DFT results

Task: estimate the r2SCAN result for Mg diffusion by exchange with a vacancy in RhSi (rhodium silicide) (space group Pnma, no. 62) (at a Si lattice site with a paired Si vacancy, cell axes ordered b < a < c).
Answer: Bader charge on Mg at the saddle point 1.57 e, Mg magnetic moment at the saddle point 0 μ_B, defect relaxation volume in the saddle-point configuration 2.5 Å^3, d_min(Mg-Rh) at the TS 2.44 Å and d_min(Mg-Si) at the TS 2.46 Å

Q: What does r2SCAN give for amorphous Ta₄₀W₃₅Si₂₅ with one W atom replaced by Mg (averaged over sites) (remark: a learned potential made the glass)?
A: The q_Bader(Mg) is 1.56 e, the V_Bader(Mg) is 5.0 Å^3, the Mg magnetic moment is 0 μ_B and the distance from Mg to its nearest neighbor is 2.52 Å.

Task: estimate the r2SCAN result for Mg on Sc's site next to Mg on Sc's site in cubic Sc2O3 (space group Ia-3) (charge 0, on the Sc site with 6 O at 2.08 to 2.16 Å and the Sc site with 6 O at 2.12 Å, atom: Mg with 6 O at 2.07 to 2.34 Å, part of the defect).
Answer: ground-state partial charge on magnesium from Bader analysis 1.69 e

Task: estimate the r2SCAN result for Mg diffusion by exchange with a vacancy in ZrN (zirconium nitride) (space group Fm3̄m, no. 225) (substitutional on the Zr site, paired with V_Zr).
Answer: Bader charge on Mg in the most stable configuration 1.72 e, Mg magnetic moment in the lowest-energy configuration 0 μ_B, ground-state relaxation volume -6.0 Å^3 and minimum Mg-N distance in the ground state 2.18 Å